Hf4RhPd3 (Pm, #6), Ag on the Pd site (site 2 of 3), on 1 of 12 sublattice sites | DFT-PBEsol | N(E) within ~0.4 eV of EF: 0.774 states/eV per atom
VFe2Pb3 (Cmmm, #65) | DFT-r2SCAN | enthalpy of formation: 0.28 eV per atom
V3As2 (P4/m, #83), Bi on the As site (8-fold site), on 1 of 16 sublattice sites | DFT-PBEsol | N(E) within ~0.4 eV of EF: 0.836 states/eV per atom | DOS spin polarization near EF: 4.33 % | net magnetic moment of the simulation cell (spin only): 2.237 μ_B | highest spin magnetic moment among all atomic sites: 0.807 μ_B
Ba4Sr4Si3Ge (P-43m, #215) | DFT (LDA) (remark: doubtful: it includes the strain energy of another functional's geometry) | enthalpy of mixing ΔH_mix from the F-43m end members BaSrSi and BaSrGe: -0.351 meV/atom
scheelite LiYF4, (101) facet, film thickness 9.3 Å | SevenNet-l3i5 (machine-learned potential) (remark: doubtful: the cell's symmetry or starting geometry may have kept it from a lower structure) | γ_surf: 0.92 J m⁻²
SrCaAu2Sn2 (P-3m1, #164), (11-20) facet, film thickness 9.6 Å | DFT (LDA) | work function Φ: 4.08 eV
RaAg2SnS4 (I222, #23), (010) facet, film thickness 14.5 Å | SCAN+rVV10 | calculated min. direct gap: 1.422 eV
RuNi (P3m1), (11-20) surface, 7.9 Å film | DFT-HSE06 (remark: doubtful: it includes the strain energy of another functional's geometry) | γ_surf: 2.92 J m⁻²